{"compound": "OH⁻-induced Si–H bond rupture in SiH(SiH3)2-H (a molecular model of silicon) in aqueous media", "system": "2 further explicit waters, etchant at 1 mol/L, associative path", "method": "ωB97M-V/SMD//B3LYP-D4", "remark": "this method missed its lab check; the change with temperature is unreliable; rough, as its top isn't a saddle", "ΔG‡(80 °C, largest rise from reactants or any earlier minimum) [kJ mol⁻¹]": 71.5, "lg(k/s⁻¹) per bond from Eyring theory at 80 °C and c(etchant) = 1 mol/L": 2.3}
{"compound": "cubic Mo", "space_group": "Im-3m, #229", "system": "free-standing wire, 0.79 nm across and running along [110],, 14 atoms per repeat", "method": "PBEsol on rescaled r2SCAN geometries", "g(EF), electronic density of states per atom at the Fermi level [states/(eV atom)]": 1.79}
{"compound": "[Cu(SO4)(OH)(H2O)3]⁻ in aqueous solution", "system": "square pyramidal, doublet, ligand bound by 1 sulfuryl O; ligand, in any protonation state: sulfate", "method": "ωB97M-V/SMD//B3LYP-D4 with no outer waters", "orbital energy of the HOMO [eV]": -9.754, "LUMO energy (may be a diffuse state) [eV]": -0.186, "ΔG_solv (implicit solvent) [kJ mol⁻¹]": -386.5, "electric dipole moment with respect to the center of mass [D]": 17.15}
{"compound": "gas-phase ion-pair formation e⁻ + InMe(SiH3) → In(SiH3)⁺ + CH3⁻ + e⁻", "method": "CCSD(T)//ωB97X-D3(BJ)", "remark": "not checked against measurements", "thermochemical threshold at 0 K [eV]": 8.33}